Computed values

Calculations on an O atom (bonded to 2 In, 1 Ga and 1 Zn; to 2 In and 2 Zn without the defect; 2.67 Å from the defect) at interstitial H (charge -1; as H on metal; nearest metals In at 1.9 Å, Zn at 1.9 Å, Zn at 2.5 Å, In at 3.2 Å and In at 3.3 Å) in a-InGaZnO4 obtained at a quenching rate of 3 K ps⁻¹ with LAK on r2SCAN geometries (remark: such values missed their lab check; a learned potential made the glass; usually not the lowest form at this charge; includes a lasting rearrangement of the glass; the sign means little, as η is near 1) yield a quadrupole coupling C_Q of ¹⁷O of 1.17 MHz. With ωB97M-V//ωB97X-D3(BJ), we obtain for IrCl2(NH2)⁻(g) → IrCl(NH2)⁻(g) + Cl(g) (remark: not checked against measurements) a dissociation energy at 0 K of 3.30 eV.